1. LaSi2Zn2 (P4/mmm): DFT-r2SCAN near-Fermi-level density of states (DOS, window half-width ≈ 0.2 eV) 0.292 states/eV per atom